Na4SrTe2F2 (P4/mmm); DFT-LDA; hole effective mass (harmonic mean over directions) 0.967 m_0
rubidium lithium tantalum oxide (RbLiTa2O6) (Amm2); GGA-PBE; hole effective mass (harmonic mean over directions) 1.681 m_0
lead(II) zirconate (Amm2), -1% (001) biaxial strain; GGA-PBE; hole effective mass (harmonic mean over directions) 0.607 m_0; energy difference ΔE with respect to the unstrained lattice 2.545 meV atom⁻¹; half-trace of the in-plane stress tensor (compression negative) -2.553 GPa
YAlO3 (R32); GGA-PBE (remark: doubtful); hole effective mass (harmonic mean over directions) 1.703 m_0
mercury zinc selenide (HgZn3Se4) (P3m1); PBE+D3 (remark: doubtful: the gap is so narrow that the bands may be inverted); hole effective mass (harmonic mean over directions) 0.140 m_0
Cs2TiGe3O9 (P63/m); GGA-PBE; hole effective mass (harmonic mean over directions) 3.621 m_0
Sr3Hf2ZrO9 (P4/mmm); GGA-PBEsol (remark: doubtful); hole effective mass (harmonic mean over directions) 1.223 m_0
Sn3GeSi2N8 (Pm), -0.75% biaxial strain in the (100) plane; DFT-LDA (remark: doubtful); hole effective mass (harmonic mean over directions) 1.581 m_0
cesium tribromogermanate (Pm-3m), using the CsSnBr3 cell parameters; r²SCAN; hole effective mass (harmonic mean over directions) 0.147 m_0
CsSi (I41/acd), +0.75% biaxial strain in the (100) plane; GGA-PBE; hole effective mass (harmonic mean over directions) 1.171 m_0
baddeleyite-type NbNO (P21/c); GGA-PBE (remark: doubtful); hole effective mass (harmonic mean over directions) 1.237 m_0
lead zirconate titanate 50/50 (P4mm); GGA-PBEsol; hole effective mass (harmonic mean over directions) 0.515 m_0
ZnTiO3 (C2/m); DFT-LDA (remark: doubtful); hole effective mass (harmonic mean over directions) 1.240 m_0
LuOCl (P4/nmm); GGA-PBE (remark: doubtful); hole effective mass (harmonic mean over directions) 1.108 m_0
Pb4Ge2Se4TeS (Amm2), on the lattice of Pb4Sn2Se4TeS; GGA-PBEsol; hole effective mass (harmonic mean over directions) 0.280 m_0
PbBi2TiO6 (R3), +2% biaxial strain in the (0001) plane, other dimensions held; r²SCAN; hole effective mass (harmonic mean over directions) 0.892 m_0; energy difference ΔE with respect to the unstrained lattice 9.775 meV atom⁻¹; half-trace of the in-plane stress tensor (compression negative) 5.190 GPa
TiSi2GeO8 (P-1), at 12 GPa; LAK; hole effective mass (harmonic mean over directions) 1.455 m_0
elpasolite Cs2KInF6, shear strain of +3% between the [110] and [001] directions; GGA-PBE (remark: doubtful); hole effective mass (harmonic mean over directions) 6.923 m_0
zinc silicon nitride (R3m); r²SCAN; hole effective mass (harmonic mean over directions) 0.636 m_0
Ba2SnTiO6 (Amm2), +1.5% uniaxial strain along [001], other dimensions held; r²SCAN (remark: doubtful); hole effective mass (harmonic mean over directions) 1.189 m_0
indium gallium aluminum sulfide (In2GaAlS6) (Cm); DFT-LDA; hole effective mass (harmonic mean over directions) 0.827 m_0
SnGe3O8 (Immm), uniaxial [010] strain of +1.6%, laterally clamped; PBE+D3(BJ); hole effective mass (harmonic mean over directions) 1.374 m_0
Al2SeS (Pmn21); r²SCAN; hole effective mass (harmonic mean over directions) 0.975 m_0
strontium lead titanium oxide (SrPbTi2O6) (Pmm2), shear strain of +3% between the [001] and [100] directions; DFT-LDA (remark: doubtful); hole effective mass (harmonic mean over directions) 1.006 m_0